r2SCAN+rVV10 gives C14H18N4O12Zn in P-1 a mean Bader atomic volume of nitrogen of 12.4 Å3, a mean Bader atomic volume of hydrogen of 3.9 Å3, a mean Bader atomic volume of zinc of 9.1 Å3, a mean Bader atomic volume of carbon of 7.9 Å3 and a mean Bader atomic volume of oxygen of 16.0 Å3.
r2SCAN+U+rVV10 gives Rb2FeCl4 in I4/mmm an E_hull of 0.0 meV per atom and a mass density of 3.10 g/cm3.
r2SCAN gives Zr2TiAu in P42/mmc an enthalpy of formation of -0.34 eV/atom.
r2SCAN predicts that AcMgH5 in Cmcm has an electron effective mass of 0.40 mₑ.
r2SCAN+U gives SrNi2F8 in C2 a Ni–F nearest-neighbor distance of 1.77 angstrom and a Sr–F nearest-neighbor distance of 2.49 angstrom.
r2SCAN gives Zr2TaRu3 in Cmmm a plasma energy of 4.77 eV, a root mean square (RMS) electron velocity on the Fermi surface of 5.31 ×10⁵ m/s, a ρ_0λ product of 12.6 ×10⁻¹⁶ Ω m², a smallest intraband plasma frequency of 4.27 eV, a highest plasma frequency ω_p in any direction of 5.03 eV and a ρ × λ (best axis) of 11.3 ×10⁻¹⁶ Ω m².
r2SCAN+rVV10 shifted to the HSE06 gap gives Al2AmSe4 in Cccm a n_∞ of 2.39, an optical dielectric constant of 5.70, a n(589 nm) of 2.55, a Δn (long-wavelength limit) of 0.050, a birefringence at 589 nm of 0.060 and a direct absorption edge (α = 1 μm⁻¹) of 2.39 eV.
r2SCAN predicts that Na2Pd2US4 in C2/m has an enthalpy of formation of -1.17 eV/atom.
r2SCAN gives Ca2Pd4InSn3 in P-4m2 a volume of 22.2 Å3/atom.
r2SCAN+rVV10 gives La6As2PSe3 in C2/m a number of 5d electrons per lanthanum atom in filled states of 2.0, a number of 4f electrons per lanthanum atom in filled states of 0.2, an occupied La 4f band centre relative to E_F of -2.38 eV, a number of 4s electrons per arsenic atom in filled states of 1.4, an occupied As 4s band centre relative to E_F of -10.56 eV and a number of 4p electrons per arsenic atom in filled states of 3.7.
r2SCAN gives NbZn13 in C2/m a R(450 nm) of 62 %, a R(550 nm) of 61 %, a R(633 nm) of 63 % and a R(650 nm) of 64 %.
r2SCAN+rVV10 gives Na3Sr3GaP4 in P6_3mc a conduction-band effective mass parallel to the ab plane of 0.29 mₑ and an effective electron mass in the c direction of 0.39 mₑ.
r2SCAN predicts that BaNiIr2 in R3m has a B_0 of 102 GPa.
r2SCAN+rVV10 predicts that NpO2(IO3)2 in P21/c has an electron effective mass of 19.00 mₑ.
r2SCAN predicts that CaCoRuGe2 in I-4m2 has a volume of 17.1 Å3/atom.
r2SCAN+rVV10 gives RbKGeSe2S in C2/m an electron effective mass of 0.87 mₑ.